A Sr-for-Ba substitution in In2YBa (P4/mmm) (1 out of 8) was studied in DFT (PBEsol), where its mean density of states in a window of roughly ±0.4 eV centred on E_F equals 0.662 states/eV per atom.
Within BLYP, HfCo2Si2 (I4/mmm) is found to have a mean density of states in a window of roughly ±0.4 eV centred on E_F of 0.556 states/eV per atom.
A neutral Ni vacancy in Mg2NiAg (P4/mmm) (32-atom cell) was studied in MS1, where its mean density of states in a window of roughly ±0.4 eV centred on E_F equals 0.403 states/eV per atom.
A neutral Zn antisite on the Ag site in ZnAgAu2Sc2Mg2 (P-4m2) (32-site supercell) was studied in r²SCAN+SOC, where its mean density of states in a window of roughly ±0.4 eV centred on E_F equals 0.476 states/eV per atom.
A Ga-for-Si substitution in Ni4HfSi2 (P42/mnm) (1 out of 8) was studied in HSE06 hybrid DFT, where its mean density of states in a window of roughly ±0.4 eV centred on E_F equals 0.503 states/eV per atom.
A neutral Pt vacancy (site 4 of 7) in Pt7PdGe2Si6 (Pm) (32-atom cell) was studied in DFT (PBEsol), where its mean density of states in a window of roughly ±0.4 eV centred on E_F equals 0.268 states/eV per atom.
A neutral W antisite on the Ti site in W2TaTi (P4mm) (32-site supercell) was studied in r²SCAN+SOC, where its mean density of states in a window of roughly ±0.4 eV centred on E_F equals 0.959 states/eV per atom.
A neutral Al vacancy defect in D019 AlNi3 (24-site supercell) was studied in HSE12, where its mean density of states in a window of roughly ±0.4 eV centred on E_F equals 0.235 states/eV per atom, its spin polarization around the Fermi energy equals -0.48 %, its cell spin magnetic moment equals 12.72 Bohr magnetons and its highest spin moment of any atom equals 0.915 Bohr magnetons.
Within WC, a neutral Ni interstitial in NiSn2 (Fm-3m) (24-atom cell) is found to have a mean density of states in a window of roughly ±0.4 eV centred on E_F of 0.449 states/eV per atom.
A Mn-for-Ni substitution in NiBiF6 (R-3) (1 out of 4) was studied in HSE06 hybrid DFT, where its mean density of states in a window of roughly ±0.4 eV centred on E_F equals 0.085 states/eV per atom, its spin polarization around the Fermi energy equals 89.12 % and its highest spin moment of any atom equals 2.679 Bohr magnetons.
Within r²SCAN+rVV10, a Sb-for-Ir substitution in post-perovskite IrCaO3 (1 out of 6) is found to have a mean density of states in a window of roughly ±0.4 eV centred on E_F of 0.415 states/eV per atom.
Within AM05, a neutral Nb antisite on the Ta site in Mn3Nb2Ta (P4/mmm) (24-site supercell) is found to have a mean density of states in a window of roughly ±0.4 eV centred on E_F of 0.509 states/eV per atom.
Within rev-vdW-DF2, an In-for-Al substitution in AlPdSrBa (R3m) (1 out of 7) is found to have a mean density of states in a window of roughly ±0.4 eV centred on E_F of 0.873 states/eV per atom.
Within DFT (PBEsol), Cr2Mo (P63/mmc) is found to have a mean density of states in a window of roughly ±0.4 eV centred on E_F of 1.335 states/eV per atom.
MnWPtNi (Pmmm) was studied in DFT (PBEsol), where its mean density of states in a window of roughly ±0.4 eV centred on E_F equals 0.822 states/eV per atom, its spin polarization around the Fermi energy equals -19.34 %, its highest spin moment of any atom equals 1.618 Bohr magnetons and its orbital moment of the most magnetic element equals 0.046 Bohr magnetons.
Within DFT (PBEsol), Cr3GaTiSe8 (R3m) (remark: doubtful: the moment doesn't fit the electron count, so bands are partly filled on this k-mesh) is found to have a mean density of states in a window of roughly ±0.4 eV centred on E_F of 0.268 states/eV per atom, a spin polarization around the Fermi energy of 75.10 % and a highest spin moment of any atom of 2.752 Bohr magnetons.
Within DFT (PBEsol), neutral interstitial B in Pd2Ca3 (P4/mbm) (30-site supercell) is found to have a mean density of states in a window of roughly ±0.4 eV centred on E_F of 0.488 states/eV per atom.
NbNi2Sn (Fm-3m) was studied in OFR2, where its mean density of states in a window of roughly ±0.4 eV centred on E_F equals 0.683 states/eV per atom.
A Pt-for-Pd substitution in Cu4PdTa (F-43m) (1 out of 4) was studied in DFT (PBEsol), where its mean density of states in a window of roughly ±0.4 eV centred on E_F equals 0.456 states/eV per atom.
Ta substituting for Nb (5-fold site) in Ba2Nb5O9 (P4/mmm) (1 in 10) was studied in HISS, where its mean density of states in a window of roughly ±0.4 eV centred on E_F equals 0.108 states/eV per atom.
Within SCAN+rVV10, O substituting for C (next to 6 Hf) in Hf4Zr3C2N5 (I4mm) (25% O) is found to have a mean density of states in a window of roughly ±0.4 eV centred on E_F of 0.287 states/eV per atom.
Ag substituting for Cu in MgCu4In (F-43m) (1 in 16) was studied in r2SCAN meta-GGA, where its mean density of states in a window of roughly ±0.4 eV centred on E_F equals 0.381 states/eV per atom.
A neutral F vacancy (site 3 of 3) in Pd2InF8 (C2/m) (33-atom cell) was studied in HSE06 hybrid DFT (remark: doubtful: the average over energy may be far from the value at the Fermi level itself, and can even change the other way), where its mean density of states in a window of roughly ±0.4 eV centred on E_F equals 0.131 states/eV per atom.
Ta substituting for Nb in NbW6Mo (Cmmm) (1 in 4) was studied in DFT (PBEsol), where its mean density of states in a window of roughly ±0.4 eV centred on E_F equals 0.428 states/eV per atom.